When methoxo(methyl)bis(methylcyclopentadienyl)hafnium adsorbed on a full inhibitor layer of trimethoxy(propyl)silane (bound by Si(nPr)(OMe)3 + H* → SiC5H13O2* + CH4O; 2.8 per nm²), less one molecule per cell, on a-SiO2 slab with 4.1 surface OH per nm² (1.45 nm² cell) is calculated with r²SCAN+rVV10 (remark: one patch of a glass that a learned potential made; the slab has a lower form), the minimum interatomic distance between C of the adsorbed molecule and H of the inhibitor layer is 2.62 Å, the vertical position of the precursor's Hf atom relative to the topmost non-hydrogen atom of the unperturbed layer, positive above is 0.6 Å and the net charge of the adsorbed molecule by Bader charge analysis is 0.01 e.